First-principles data

| Formula | Symmetry | System | Functional | Remark | ΔE_sub [eV] |
|---|---|---|---|---|---|
| Lu3TlC | Pm-3m | Sr substituting for Lu, 1 in 24 | optB88-vdW | doubtful: it includes the strain energy of another functional's geometry | 1.52 |
| stannite Ag2CdGeSe4 | - | Mg substitutional on Ag, substituted fraction x = 1/8 | rev-vdW-DF2 | doubtful: it includes the strain energy of another functional's geometry | -1.82 |
| Ca2TeF2 | I4/mmm | Ag substitutional on Ca, substituted fraction x = 1/10 | PBEsol | - | 4.39 |
| RuRh5Al6 | Immm | Ga substitutional on Al (next to 6 Rh and 2 Ru), substituted fraction x = 1/12 | r2SCAN | - | 0.87 |
| nickel (Ni) | Fm-3m | substitutional Pb impurity, substituted fraction x = 1/27 | PET-OMat-S (machine-learned potential) | - | 1.61 |
| Cu2ZnSiS2Te2 | Fmm2 | I substituting for Te, 1 in 8 | SevenNet-0 (machine-learned potential) | - | -0.04 |
| ordered GeS0.125Se0.375Te0.5 | Pm | As substitutional on Te (site 4 of 4), substituted fraction x = 1/8 | HSE06 | doubtful: it includes the strain energy of another functional's geometry | 0.74 |
| ErPt2 | Fd-3m | Zr substitutional on Er, substituted fraction x = 1/8 | PET-OMat-S (machine-learned potential) | not the ground state | 1.02 |
| ordered Hf0.75Zr0.25S0.5Se1.5 | P3m1 | Br substitutional on S (site 1 of 2), substituted fraction x = 1/8 | PBEsol | doubtful: it includes the strain energy of another functional's geometry | 0.27 |
| cubic perovskite BaMoO3 | Pm-3m | Sn substituting for Mo, 1 in 8 | PBEsol | doubtful | 2.07 |
| Nb3WMo2Co7 | R3m | Ag substitutional on Mo (8-fold site), substituted fraction x = 1/8 | r2SCAN | doubtful: it includes the strain energy of another functional's geometry | 0.42 |
| ordered Zr0.5Ti0.5Se2 | P2/m | Ge substitutional on Se (next to 2 Ti and 1 Zr), substituted fraction x = 1/16 | optB86b-vdW | doubtful: it includes the strain energy of another functional's geometry | 2.66 |